Calculated properties

MgLu$_{3}$C (Pm-3m)
functional: r2SCAN-L
DOS within ~0.2 eV of E$_{F}$: 0.981 states/eV per atom

ScCu5 (F-43m)
functional: SCAN
DOS within ~0.2 eV of E$_{F}$: 0.582 states/eV per atom